DFT results

crystal & symmetry & theory & resistivity at 300 K of a square wire 8 nm wide [μΩ cm] \\
\hline
tetragonal thorium rhodium germanide ThRh2Ge2 & I4/mmm & DFT-PBEsol & 26.7 \\
tetragonal sodium nickel copper phosphide NaNiCuP2 & I-4m2 & DFT-PBEsol & 22.7 \\
CoSn-type PtTl & - & DFT-PBEsol & 10.4 \\
cubic intermetallic LiMg2Ag & Fm-3m & DFT-PBEsol & 15.7 \\
tetragonal intermetallic ZrNiPt2 & I4/mmm & DFT-PBEsol & 29.8 \\
tetragonal YSbTe & P4/nmm & DFT-PBEsol & 53.1 \\
hexagonal intermetallic YbGa2 & P63/mmc & DFT-PBEsol & 36.0 \\
hexagonal intermetallic ThPtAl & P-62m & DFT-PBEsol & 51.0 \\
tetragonal barium osmium phosphide BaOs2P2 & I4/mmm & DFT-PBEsol & 46.4 \\
tetragonal intermetallic LaIn2Sn & P4/mmm & DFT-PBEsol & 26.1 \\
hexagonal strontium silver antimonide Sr2Ag3Sb & P-6m2 & DFT-PBEsol & 45.6 \\